First-principles data

formula & space group & case & functional & result \\
\hline
dizirconium silicide (Zr2Si) & P31m & - & DFT-LDA & N(E) within ~0.4 eV of EF 0.847 states/eV per atom \\
AgCu2AsSe2S2 & Fmm2 & - & r2SCAN meta-GGA & E_mix (ref. AgCu2AsS4 and AgCu2AsSe4, both I-42m) 6.196 meV atom⁻¹ \\
MnNi2 & I41/amd & (001) slab, 10.8 Å slab & r2SCAN meta-GGA & work function Φ 4.5 eV \\
CoPdNi3 & Cm & (010) slab, 5.1 Å slab & r2SCAN meta-GGA & nearest-neighbor distance averaged over all atoms 2.375 angstrom; distance between the top and bottom atomic planes of the slab 4.007 angstrom; minimum nearest-neighbour distance 2.327 angstrom \\
strontium molybdate(VI) (SrMoO4) & P21/c & Ta atom occupying a Mo lattice site, 1 out of 4 & HSE06 hybrid DFT & substitutional energy 0.2 eV \\
Nb4N5 & I4/m & - & AM05 & N(E) within ~0.4 eV of EF 0.247 states/eV per atom \\
ErPdCu4 & F-43m & Ni atom occupying a Pd lattice site, 1 out of 4 & DFT (PBEsol) & a-axis lattice constant 6.933 angstrom; average distance from the dopant site to its 16 nearest neighbors 2.887 angstrom; change in cell volume per atom -0.893 % \\
Ta4Co5 & - & film with its surfaces parallel to the (100) planes, t_film ≈ 12 Å, surface ∥ parent {110}_cubic & HSE06 hybrid DFT & calculated bandgap energy 0.0 eV \\